Q: What does r2SCAN give for Sc2Pt2Al in Immm (remark: metallic, and in good metals electrons carry most of the heat)?
A: The bulk over shear modulus is 2.92, the longitudinal sound speed is 4.70 km/s, the transverse sound speed is 2.28 km/s, the mean sound speed is 2.56 km/s, the Debye temperature is 290 K and the minimum lattice thermal conductivity is 0.74 W/(m K).

Q: What does r2SCAN give for monazite-type EuPO4?
A: The bulk over shear modulus is 1.96, the longitudinal sound speed is 5.84 km/s, the transverse sound speed is 3.22 km/s, the mean sound speed is 3.59 km/s, the Debye temperature is 468 K and the minimum lattice thermal conductivity is 1.3 W/(m K).

Q: What does r2SCAN give for HoAl in Pbcm, no. 57 (remark: metallic, and in good metals electrons carry most of the heat)?
A: The bulk over shear modulus is 1.43, the longitudinal sound speed is 4.41 km/s, the transverse sound speed is 2.65 km/s, the mean sound speed is 2.93 km/s, the Debye temperature is 307 K and the minimum lattice thermal conductivity is 0.67 W/(m K).

Task: estimate the r2SCAN result for Mn2Ni3Si in P6_3/mmc, no. 194 (remark: metallic, and in good metals electrons carry most of the heat).
Answer: bulk over shear modulus 1.62, longitudinal sound speed 6.48 km/s, transverse sound speed 3.77 km/s, mean sound speed 4.18 km/s, Debye temperature 545 K and minimum lattice thermal conductivity 1.5 W/(m K)

Q: What does r2SCAN give for DyAl3C3 in P6_3/mmc, no. 194?
A: The bulk over shear modulus is 1.14, the longitudinal sound speed is 8.31 km/s, the transverse sound speed is 5.28 km/s, the mean sound speed is 5.80 km/s, the Debye temperature is 745 K and the minimum lattice thermal conductivity is 2.0 W/(m K).

Q: What does r2SCAN give for K3AuGe4 in Pmmn?
A: The bulk over shear modulus is 2.12, the longitudinal sound speed is 2.94 km/s, the transverse sound speed is 1.58 km/s, the mean sound speed is 1.76 km/s, the Debye temperature is 168 K and the minimum lattice thermal conductivity is 0.35 W/(m K).

Q: What does r2SCAN give for PtAu2Ga6 in Immm, no. 71 (remark: metallic, and in good metals electrons carry most of the heat)?
A: The bulk over shear modulus is 4.68, the longitudinal sound speed is 3.39 km/s, the transverse sound speed is 1.38 km/s, the mean sound speed is 1.56 km/s, the Debye temperature is 176 K and the minimum lattice thermal conductivity is 0.49 W/(m K).

Q: What does r2SCAN give for Th2SbON in I-4m2, no. 119?
A: The bulk over shear modulus is 2.15, the longitudinal sound speed is 4.18 km/s, the transverse sound speed is 2.24 km/s, the mean sound speed is 2.50 km/s, the Debye temperature is 269 K and the minimum lattice thermal conductivity is 0.63 W/(m K).

Task: estimate the r2SCAN result for Fe5Co2 in C2/m (remark: metallic, and in good metals electrons carry most of the heat).
Answer: bulk over shear modulus 2.05, longitudinal sound speed 6.24 km/s, transverse sound speed 3.40 km/s, mean sound speed 3.79 km/s, Debye temperature 500 K and minimum lattice thermal conductivity 1.4 W/(m K)

Task: estimate the r2SCAN+U result for Co5SbO8 in C2/c.
Answer: bulk over shear modulus 2.67, longitudinal sound speed 6.52 km/s, transverse sound speed 3.26 km/s, mean sound speed 3.66 km/s, Debye temperature 488 K and minimum lattice thermal conductivity 1.5 W/(m K)

Task: estimate the r2SCAN result for LaCu3Si2 in C2/m, no. 12 (remark: metallic, and in good metals electrons carry most of the heat).
Answer: bulk over shear modulus 2.05, longitudinal sound speed 5.34 km/s, transverse sound speed 2.91 km/s, mean sound speed 3.24 km/s, Debye temperature 380 K and minimum lattice thermal conductivity 0.96 W/(m K)

Q: What does r2SCAN give for Y3Ag2Ga4 in C2/m (remark: metallic, and in good metals electrons carry most of the heat)?
A: The bulk over shear modulus is 1.62, the longitudinal sound speed is 4.69 km/s, the transverse sound speed is 2.73 km/s, the mean sound speed is 3.02 km/s, the Debye temperature is 327 K and the minimum lattice thermal conductivity is 0.75 W/(m K).

Task: estimate the r2SCAN result for pyrochlore Bi2Pt2O7.
Answer: bulk over shear modulus 2.41, longitudinal sound speed 5.36 km/s, transverse sound speed 2.77 km/s, mean sound speed 3.10 km/s, Debye temperature 394 K and minimum lattice thermal conductivity 1.1 W/(m K)

Task: estimate the r2SCAN result for Y5PSe4 in I4/mmm, no. 139 (remark: metallic, and in good metals electrons carry most of the heat).
Answer: bulk over shear modulus 1.89, longitudinal sound speed 5.08 km/s, transverse sound speed 2.83 km/s, mean sound speed 3.15 km/s, Debye temperature 326 K and minimum lattice thermal conductivity 0.72 W/(m K)

Q: What does r2SCAN+rVV10 give for spinel Tm2MgSe4?
A: The bulk over shear modulus is 2.77, the longitudinal sound speed is 3.88 km/s, the transverse sound speed is 1.92 km/s, the mean sound speed is 2.15 km/s, the Debye temperature is 214 K and the minimum lattice thermal conductivity is 0.48 W/(m K).

Task: estimate the r2SCAN result for Fe3Rh in P4/mmm, no. 123 (remark: metallic, and in good metals electrons carry most of the heat).
Answer: bulk over shear modulus 2.17, longitudinal sound speed 6.03 km/s, transverse sound speed 3.22 km/s, mean sound speed 3.60 km/s, Debye temperature 460 K and minimum lattice thermal conductivity 1.3 W/(m K)